Task: estimate the r2SCAN result for EuPtAs [I41md].
Answer: closest Pt–As contact distance 2.46 Å and closest Eu–As contact distance 3.22 Å

Task: estimate the r2SCAN result for Mn3Pt [P-4m2].
Answer: closest Mn–Pt contact distance 2.69 Å and first-neighbor distance r(Mn–Mn) 2.70 Å

Q: What does r2SCAN give for Y3ScO6 [Ia-3]?
A: The closest Sc–O contact distance is 2.17 Å and the closest Y–O contact distance is 2.25 Å.

Task: estimate the r2SCAN+rVV10 result for HgAu2S2 [C2/m].
Answer: closest Au–S contact distance 2.30 Å and closest Hg–S contact distance 2.37 Å

Q: What does r2SCAN+rVV10 give for MoS2 [P63/mmc]?
A: The closest Mo–S contact distance is 2.40 Å.

Q: What does r2SCAN give for NiPd3Si4 [P21/m]?
A: The closest Ni–Si contact distance is 2.34 Å and the closest Pd–Si contact distance is 2.37 Å.

Task: estimate the r2SCAN result for Ca2FeRhO6 [P-1].
Answer: closest Fe–O contact distance 1.88 Å, closest Rh–O contact distance 1.95 Å and closest Ca–O contact distance 2.28 Å

Task: estimate the r2SCAN+rVV10 result for LiCdI3 [C2/m].
Answer: closest Cd–I contact distance 2.78 Å and closest Li–I contact distance 2.85 Å

Q: What does r2SCAN+rVV10 give for Ba2PdP3 [P21/c]?
A: The first-neighbor distance r(P–P) is 2.16 Å, the closest Pd–P contact distance is 2.36 Å and the closest Ba–P contact distance is 3.29 Å.

Task: estimate the r2SCAN+rVV10 result for Ge8Te7Se [R3m].
Answer: closest Ge–Se contact distance 2.62 Å and closest Ge–Te contact distance 2.79 Å

Q: What does r2SCAN give for Y6MoO12 [R-3]?
A: The closest Mo–O contact distance is 1.93 Å and the closest Y–O contact distance is 2.18 Å.

Task: estimate the r2SCAN result for scheelite-type CaMoO4 [I41/a].
Answer: closest Mo–O contact distance 1.78 Å and closest Ca–O contact distance 2.44 Å

Task: estimate the r2SCAN result for L12 Pt3Pb [Pm-3m].
Answer: closest Pt–Pb contact distance 2.89 Å and first-neighbor distance r(Pt–Pt) 2.89 Å

Task: estimate the r2SCAN result for Nb3VS6 [P6322].
Answer: closest V–S contact distance 2.43 Å and closest Nb–S contact distance 2.48 Å

Q: What does r2SCAN+rVV10 give for Ca2CuSi [R3m]?
A: The closest Cu–Si contact distance is 2.36 Å, the closest Ca–Cu contact distance is 3.05 Å and the closest Ca–Si contact distance is 3.05 Å.

Q: What does r2SCAN give for AgMn(PO4)2 [C2/m]?
A: The closest P–O contact distance is 1.51 Å, the closest Mn–O contact distance is 1.84 Å and the closest Ag–O contact distance is 2.07 Å.